{"formula": "ordered SrCu₂Sn₀.₅Ge₁.₅", "sg": "P4̄m2", "case": "V_Cu× (site 2 of 3), 30-atom simulation cell", "xc": "OFR2", "D(E) averaged from about 0.4 eV below to about 0.4 eV above E_F [states/eV per atom]": 0.444}
{"formula": "Ag₅Al₂ intermetallic", "sg": "P1̄", "case": "In_Al, 1 out of 8", "xc": "N12", "D(E) averaged from about 0.4 eV below to about 0.4 eV above E_F [states/eV per atom]": 0.279}
{"formula": "Hf₃AuCu₂Zn₃ intermetallic", "sg": "P31m", "case": "V_Zn×, 27-atom simulation cell", "xc": "DFT-r2SCAN", "D(E) averaged from about 0.4 eV below to about 0.4 eV above E_F [states/eV per atom]": 0.627}
{"formula": "CHf₃N₂Zr", "sg": "R3m", "case": "P_N (next to 6 Hf), 1 out of 8", "xc": "DFT-r2SCAN", "D(E) averaged from about 0.4 eV below to about 0.4 eV above E_F [states/eV per atom]": 0.439}
{"formula": "yttrium zirconium silicide (Y₄ZrSi₃)", "sg": "P3̄1m", "case": "vanadium incorporated on the Zr sublattice, 1 out of 4", "xc": "DFT-r2SCAN", "D(E) averaged from about 0.4 eV below to about 0.4 eV above E_F [states/eV per atom]": 0.672, "total magnetic moment per cell [μB]": 0.093, "largest single-site spin moment (m_max) [μB]": 0.195}
{"formula": "Ca2Ru2O7", "sg": "Fd-3m", "case": "Li substituting for Ca, 1 in 8", "xc": "DFT-r2SCAN", "D(E) averaged from about 0.4 eV below to about 0.4 eV above E_F [states/eV per atom]": 0.683}
{"formula": "Mo3VS6Se2", "sg": "Imm2", "case": "Te substituting for Se, 1 in 4", "xc": "GFN1-xTB (tight binding)", "remark": "doubtful: it relaxed to a cell whose proportions differ from the given one's by over 8%", "D(E) averaged from about 0.4 eV below to about 0.4 eV above E_F [states/eV per atom]": 0.671}
{"formula": "Au₃In intermetallic", "sg": "Pmmn", "xc": "DFT-PBEsol", "D(E) averaged from about 0.4 eV below to about 0.4 eV above E_F [states/eV per atom]": 0.324}